[HSE06] monoclinic B1 F9 Ge3 (P2_1/c, no. 14): computed bandgap energy = 6.35 eV
[r²SCAN+rVV10] tetragonal Mn1 Po4 Sn1 Tl2 (I-42m, no. 121): formation energy from the elements = -0.24 eV per atom
[r2SCAN] Cu2FeSiSe4 (I-42m): closest Si–Se contact distance = 2.31 Å, closest Cu–Se contact distance = 2.40 Å, closest Fe–Se contact distance = 2.46 Å
[r2SCAN] tetragonal cobalt rhodium phosphide (CoRhP) (P4/nmm, no. 129): electron occupation of the 3d subshell per cobalt atom = 7.9, cobalt 3d band centre (filled states only, Fermi level at zero) = -2.19 eV, electron occupation of the 4d subshell per rhodium atom = 8.2, rhodium 4d band centre (filled states only, Fermi level at zero) = -2.77 eV, electron occupation of the 3p subshell per phosphorus atom = 3.5, phosphorus 3p band centre (filled states only, Fermi level at zero) = -5.73 eV